Task: estimate the DFT-r2SCAN result for ZrIrPd2 (P4/mmm).
Answer: nearest-neighbour Pd–Pd distance 2.79 Å and shortest Zr–Ir distance 2.79 Å